First-principles data

crystal	space group	case	method	remark	surface energy σ [J m⁻²]
Y₂C electride(11-20) surface	-	8.9 Å film	PET-OMAD-S (machine-learned potential)	-	1.2
Fe₂Pd₆Cu(100) surface	No. 69	3.9 Å film	DFT (PBEsol)	-	2.0
Ga₃Al₂PSb₄(11-20) surface	No. 160	8.5 Å film	HSE06 hybrid DFT	doubtful: it includes the strain energy of another functional's geometry	0.5
PdNiZnIn(110) surface	No. 216	6.5 Å film	GAM	-	1.1
La₂AgCu(110) surface	No. 123	10.5 Å film	PET-OMAD-S (machine-learned potential)	-	0.7
TiAg₄(100) surface	No. 87	16.1 Å film	EAM (force field)	-	1.2
La₆RuSn₂(10-10) surface	No. 189	21.8 Å film	DFT (PBEsol)	-	1.0
Nb₅Se₄(001) surface	No. 87	3.4 Å film	r2SCAN meta-GGA	-	1.3
U₂TlSe₆(100) surface	No. 71	5.9 Å film	SevenNet-0 (machine-learned potential)	-	0.6
RhSn₄(110) surface	No. 142	4.4 Å film	PET-OMAD-S (machine-learned potential)	-	0.8
Al2GaPAs2	Imm2	(010) surface, 11.9 Å film	r2SCAN meta-GGA	-	0.9
FeRhPdZn(110) surface	No. 216	4.2 Å film	DFT (PBEsol)	-	1.9
TaV₅C₆(010) surface	No. 12	13.3 Å film	MS1	doubtful: it includes the strain energy of another functional's geometry	3.1
Ra₂GeO₄(100) surface	No. 139	10.1 Å film	HSE06 hybrid DFT	-	0.8
ScMnSi	P4/nmm	(001) surface, 13.3 Å film	MACE-MPA-0 (machine-learned potential)	-	0.9
CuSn₂As₃(010) surface	No. 9	6.2 Å film	MACE-MPA-0 (machine-learned potential)	-	0.4